DFT results

According to MACE-MPA-0 (machine-learned potential), cadmium metasilicate (CdSiO3) (R-3c) has a bulk modulus of 220 GPa.
According to DFT-r2SCAN, CdH2F4 (Fddd) has a cell volume per atom of 10.3 Å³/atom.
At the DFT-PBEsol level, Hf5Os4Co (P4/mmm) shows an E_form of -0.59 eV/atom.
At the DFT-PBEsol level, CdHg3Te4 (I-42m) shows a cell volume per atom of 34.4 Å³/atom.
According to DFT-r2SCAN, PbGeTe6 (P4/mmm) (+2.4% biaxial strain parallel to (110), zero out-of-plane strain) has a density of states within about 0.2 eV of the Fermi energy of 0.395 states/eV per atom and a mean biaxial stress (tension positive) of 2.205 GPa.
According to PBEsol+DMFT, RhCo3C (rhodium cobalt carbide) (Pm-3m) has a max. long-lived d moment (PM state) of 0.514 μB, a largest equal-time local magnetic moment of any d shell of 1.552 μB and a QP mass enhancement of 1.845.
At the DFT-PBEsol level, Mg2Cd3SSe4 (R3m) shows a theoretical minimum vertical band gap of 0.967 eV.
According to DFT-PBEsol, CsAg2TlSe2 (cesium silver thallium selenide) (P-3m1) has a crystallographic density Dx of 7.072 g/cm³, a mean nearest-neighbor separation of 2.883 Å, an a of 4.487 Å, a c-axis length of 9.577 Å and a mean bond length between the Cs site and its 12 nearest neighbours of 3.752 Å.
According to HISS+SOC, Sc4SiSe2S (Cmmm) (remark: doubtful: it includes the strain energy of another functional's geometry) has an energy relative to the ordered I4/mmm structure of 18.86 meV/atom.
At the MS-PBEl level, intermetallic LaY4 (Cmmm) shows a cell volume per atom of 34.4 Å³/atom.
According to HSE06+D3(BJ), Ti3VS3Se5 (P3m1) (+3% uniaxial strain along [1-100]) has a largest atomic spin magnetic moment of 1.278 μB.
According to DFT-r2SCAN, intermetallic TaCoPtAl (F-43m) has an E_form of -0.55 eV/atom.